Computed values

According to ωB97X-D3(BJ), gaseous AlH(nBu) (name: butylhydridoaluminium) has a distance from the aluminum centre to a ligand hydrogen atom of 1.610 Å, a distance from the aluminum centre to a ligand carbon atom of 1.974 Å and a C-Al-H bond angle of 117 deg.